Calculations on rhombohedral RbYSSe (R3m) with GGA-PBEsol yield a shear modulus (VRH average) of 26.42 GPa, a Young's modulus E in the Hill approximation of 65.72 GPa, an elastic modulus C11 of 82.31 GPa, an elastic modulus C12 of 22.82 GPa and an elastic modulus C13 of 24.64 GPa. Calculations on trigonal InAl₅AsSb₅ (P3m1) (-1.5% (11-20) biaxial strain) with GGA-PBEsol yield a volume of 28.4 Å3/atom.